We ran PBE0-D3(BJ) on r²SCAN+rVV10 geometries on the reaction La-O + CH3OH → La-OCH3 + H-O of one molecule with one La-O bond in amorphous phase of La2O3 (one La–O bond (2.37 Å, chosen for a low saddle-point energy), La under attack 5-fold coordinated by O, leaving O 4-fold by La at 103°, 112° and 139° to the bond) (remark: a learned potential made the glass) and found that its theoretical Γ-point band gap of the cell before the molecule is introduced is 5.41 eV.
We ran PBE0-D3(BJ) on r²SCAN+rVV10 geometries on the reaction Hf-O + HBr → Hf-Br + H-O of one molecule with one Hf-O bond in amorphous Hf2Si2O5N2 (at one 2.05 Å bond picked for a low transition state, with the attacked Hf bonded to 4 O and 1 N, and the leaving O to 1 Si and 1 Hf at an angle of 139° to the bond) (remark: a learned potential made the glass) and found that its theoretical Γ-point band gap of the cell before the molecule is introduced is 4.85 eV.
When the reaction Si-O + HBr → Si-Br + H-O of one molecule with one Si-O bond in amorphous phase of MgSiO3 (at one 1.66 Å bond picked for a low transition state and for a low product, with the attacked Si bonded to 4 O, and the leaving O to 1 Si and 2 Mg at angles of 93° and 115° to the bond) is calculated with PBE0-D3(BJ) on r²SCAN+rVV10 geometries (remark: a learned potential made the glass), the theoretical Γ-point band gap of the cell before the molecule is introduced is 5.90 eV.
We ran PBE0-D3(BJ) on r²SCAN+rVV10 geometries on the reaction Al-O + H2 → Al-H + H-O of one molecule with one Al-O bond in amorphous Al2SiO5 (at one 1.7 Å bond picked for a low transition state and for a low product, with the attacked Al bonded to 4 O, and the leaving O to 2 Al at an angle of 126° to the bond) (remark: a learned potential made the glass) and found that its theoretical Γ-point band gap of the cell before the molecule is introduced is 6.47 eV and its theoretical Γ-point band gap of the supercell in the pre-reaction complex is 6.58 eV.
We ran PBE0-D3(BJ) on r²SCAN+rVV10 geometries on the reaction Si-O + HCl → Si-Cl + H-O of one molecule with one Si-O bond in amorphous phase of Si4O5N2 (at a typical Si–O–Si linkage of 124°, breaking bond 1.62 Å, target Si bonded to 3 O and 1 N, leaving O to 2 Si) (remark: a learned potential made the glass; the attacked bond doesn't fully break) and found that its theoretical transition-state band gap at Γ is 6.68 eV and its theoretical band gap Eg of the simulation cell (Γ point, product) is 6.68 eV.
We ran PBE0-D3(BJ) on r²SCAN+rVV10 geometries on the reaction Si-N + CH3OH → Si-OCH3 + H-N of one molecule with one Si-N bond in SiOCN glass (H atomic fraction 11%, model stoichiometry Si40O40N18C10H14) (one site chosen for a low TS energy: bond length 1.72 Å, Si under attack bound to 1 O and 3 N, departing N bound to 1 H and 2 Si at 116° and 116° from the bond) (remark: the glass is a bond-switching model) and found that its theoretical Γ-point band gap of the cell before the molecule is introduced is 6.04 eV and its theoretical Γ-point band gap of the supercell in the pre-reaction complex is 6.07 eV.
When the reaction Nb-O + H2 → Nb-H + H-O of one molecule with one Nb-O bond in amorphous phase of Nb2O5 (attack at the Nb of one NbO7 unit, 1.89 Å bond taken as typical, leaving O shared by 2 Nb with a bridging angle of 139°) is calculated with PBE0-D3(BJ) on r²SCAN+rVV10 geometries (remark: a learned potential made the glass; reducing the cations instead may be far more favourable; the attacked bond doesn't fully break), the theoretical transition-state band gap at Γ is 4.54 eV and the theoretical band gap Eg of the simulation cell (Γ point, product) is 3.94 eV.
We ran PBE0-D3(BJ) on r²SCAN+rVV10 geometries on the reaction Hf-O + HBr → Hf-Br + H-O of one molecule with one Hf-O bond in amorphous phase of HfSiO4 (scissile bond of 1.95 Å chosen to give a low-energy product, attacked Hf center 6-fold coordinated by O, departing O 2-fold by Hf with a bond angle of 107°) (remark: a learned potential made the glass) and found that its theoretical Γ-point band gap of the cell before the molecule is introduced is 6.72 eV.